## Be2Cd3Se4Te (#160)
r2SCAN meta-GGA results
formation energy: -0.61 eV per atom

## Ga2Ni5Mn (#139)
r2SCAN meta-GGA results
remark: not the ground state; doubtful: it includes the strain energy of another functional's geometry
formation energy: -0.24 eV per atom

## AgBiS2 (P4mm)
MACE-MPA-0 (machine-learned potential) results
formation energy: -0.18 eV per atom
observed: AgBiS2 (phase not stated): formation enthalpy = -118.6 kJ/mol (298 K, EMF)

## Sb2TeSeS (#12)
PET-OMat-S+D3(BJ) (machine-learned potential) results
formation energy: -0.26 eV per atom

## Hf4NiGaN2 (P-6m2)
mBEEF results
formation energy: -1.08 eV per atom

## SrTaCl7 (P21/m)
DFT-LDA results
remark: doubtful: it includes the strain energy of another functional's geometry
formation energy: -1.95 eV per atom

## MnK2FCl4 (#123)
DFT-LDA results
remark: doubtful: it includes the strain energy of another functional's geometry
formation energy: -1.88 eV per atom

## Zr3HfSb2As2 (#156)
r2SCAN meta-GGA results
formation energy: -1.09 eV per atom

## VKHFCl2 (#47)
DFT (PBEsol) results
formation energy: -1.51 eV per atom

## Ga8TeSe4S3 (#156)
rev-vdW-DF2 results
formation energy: -0.57 eV per atom

## CdZn2Se3 (#36)
HSE06 hybrid DFT results
formation energy: -0.83 eV per atom

## NbZrSe2Te2 (C2/m)
rVV10 results
formation energy: -0.80 eV per atom

## CuNiCo2 (#11)
SOGGA results
remark: doubtful: it includes the strain energy of another functional's geometry
formation energy: 0.08 eV per atom

## GaAl5Ag9 (#146)
HSE06 hybrid DFT results
formation energy: 0.00 eV per atom

## TiSSe4O12 (#2)
r2SCAN meta-GGA results
formation energy: -1.07 eV per atom

## VWHfTe6 (#156)
optB88-vdW results
remark: doubtful: it includes the strain energy of another functional's geometry
formation energy: -0.27 eV per atom

## Ni8CuAu3 (P-6m2)
LAK results
remark: doubtful: it includes the strain energy of another functional's geometry
formation energy: 0.26 eV per atom

## Co2VGe (#225)
HSE06 hybrid DFT results
formation energy: -0.34 eV per atom

## MnPbNa2P2O8 (#164)
DFT (PBEsol) results
formation energy: -2.08 eV per atom

## SnRuLa3 (#221)
vdW-DF-cx results
formation energy: -0.40 eV per atom

## TiBr2Cl (#38)
r2SCAN+D3(BJ) results
formation energy: -1.73 eV per atom

## Hf2NbB6 (P6/mmm)
SCAN results
formation energy: -0.93 eV per atom

## Cu3AsS3Se (#8)
HSE06 hybrid DFT results
remark: doubtful: it includes the strain energy of another functional's geometry
formation energy: -0.27 eV per atom

## Al4Ni2PtTi (#160)
HSE06 hybrid DFT results
formation energy: -0.68 eV per atom